Within r²SCAN+rVV10, a top In atom (originally bonded to 6 F) carrying 1 Cl (the surface has 1 F fewer) on InF<sub>3</sub>(01-12) surface (1.17 nm² supercell) is found to have a net Bader charge on the In atom of 2.16 e, an outward displacement Δz of the indium atom of 0.06 Å, a d<sub>min</sub>(In–surface) of 2.07 Å and a number of remaining In–surface bonds of 5. Within r2SCAN, substitutional indium in Ge is found to have a QTAIM charge of the In atom with the defect in the 0 charge state of 0.42 e and a QTAIM charge of the In atom with the defect in the -1 charge state of 0.41 e. Within r2SCAN, In on Nb's site in ferroelectric LiNbO3 (space group R3c) is found to have a QTAIM charge of the In atom with the defect in the +4 charge state of 2.00 e, a QTAIM charge of the In atom with the defect in the +3 charge state of 1.98 e, a QTAIM charge of the In atom with the defect in the +2 charge state of 2.01 e and a QTAIM charge of the In atom with the defect in the -2 charge state of 2.02 e. Within r²SCAN+rVV10, a top In atom (originally bonded to 3 O and 3 F) carrying 3 HCOO (the surface has 3 F fewer) on fluorine-terminated bixbyite-type In<sub>2</sub>O<sub>3</sub>(111) with a F surface density of 3.4 nm⁻² (1.78 nm² supercell) (remark: a state may be metastable) is found to have a net Bader charge on the In atom of 1.96 e, a Q<sub>Bader</sub>(ligands, total) of -2.12 e, an outward displacement Δz of the indium atom of -0.09 Å, a d<sub>min</sub>(In–surface) of 2.09 Å and a number of remaining In–surface bonds of 3.